Simulation summary

When substitutional vanadium on the silicon site next to a silicon-on-carbon antisite in 4H-silicon carbide (4H polytype, charge 0, spin 1/2, on the quasi-cubic site of C and the quasi-cubic site of Si, about C1 symmetry, nucleus: Si with 4 C at 1.86 to 1.94 Å, 2.68 Å from the atom with the most spin) is calculated with r2SCAN on HSE06 geometries (remark: the isotropic part lacks core polarization), the isotropic ²⁹Si hyperfine coupling a is -25.2 MHz and the axial ²⁹Si hyperfine coupling b (A∥ = a + 2b) is -1.18 MHz.
We ran DD-PBE0 on HSE06 geometries on the (Co_{i}–In_{Si}) defect complex in diamond cubic silicon in No. 227 (charge 0, spin 1, about C3v symmetry, nucleus: Si with 4 Si at 2.36 to 2.39 Å and 1 Co at 2.73 Å, 2.73 Å from the atom with the most spin, mean of 3 alike) (remark: the isotropic part lacks core polarization) and found that its isotropic ²⁹Si hyperfine coupling a is -8.77 MHz and its axial ²⁹Si hyperfine coupling b (A∥ = a + 2b) is 0.73 MHz.